Calculated properties

Q: What does PET-OMAD-S (machine-learned potential) give for the Sn_Ga defect in luzonite Al0.25Ga0.75As [P-43m, #215] (1 in every 12 substituted)?
A: The substitution energy E_sub is 0.68 eV.

Task: estimate the r2SCAN result for the Sb_Mo defect in MoWSe2Te2 [P-6m2, #187] (1 in every 4 substituted) (remark: doubtful: it includes the strain energy of another functional's geometry).
Answer: substitution energy E_sub 3.44 eV

Task: estimate the r2SCAN+D3(BJ) result for the Cl_B defect in AlMoB MAB phase [Cmcm, #63] (1 in every 10 substituted).
Answer: substitution energy E_sub 6.63 eV

Task: estimate the rev-vdW-DF2 result for the Bi_Sb defect in Ir3CoHf4Sb4 [P-43m, #215] (1 in every 8 substituted) (remark: doubtful: it includes the strain energy of another functional's geometry).
Answer: substitution energy E_sub 1.05 eV

Q: What does PW91 give for the F_O defect in thenardite (sodium sulphate) (1 in every 16 substituted) (remark: doubtful: it includes the strain energy of another functional's geometry)?
A: The substitution energy E_sub is 0.87 eV.

Q: What does PET-OMat-S (machine-learned potential) give for the Bi_Sn defect (next to 6 S) in SnSSe [P3m1, #156] (1 in every 8 substituted) (remark: doubtful: it includes the strain energy of another functional's geometry)?
A: The substitution energy E_sub is 0.90 eV.

Q: What does LDA give for the Br_S defect (next to 3 Mo) in MoWS2Te2 [P3m1, #156] (1 in every 8 substituted) (remark: doubtful: it includes the strain energy of another functional's geometry)?
A: The substitution energy E_sub is 0.87 eV.

Q: What does rVV10 give for the Lu_Hf defect (6-fold site) in Hf2S2SeTe [P3m1, #156] (1 in every 8 substituted)?
A: The substitution energy E_sub is -0.38 eV.

Q: What does PBE give for the Ru_Ta defect (site 2 of 2) in WTaN2 [Pmm2, #25] (1 in every 6 substituted)?
A: The substitution energy E_sub is 2.63 eV.

Q: What does PBE+D3 give for Zn substituting for Ga (site 2 of 2) in Ga2AlP3 [P3m1] (1 in 8) (remark: doubtful: it includes the strain energy of another functional's geometry)?
A: The substitution energy E_sub is 1.09 eV.

Q: What does PBE give for the Bi_Se defect (next to 2 Ge and 1 Sn) in SnGe3SSe3 [Pm, #6] (1 in every 12 substituted) (remark: doubtful: it includes the strain energy of another functional's geometry)?
A: The substitution energy E_sub is 1.74 eV.

Task: estimate the PET-MAD-S 1.6+D3(BJ) (machine-learned potential) result for the La_Hf defect in SnHfS4 [P2/m, #10] (biaxial ε∥ = +1.5% in (100) (parent hex. {0001}), 1/4 substitution).
Answer: substitution energy E_sub 0.84 eV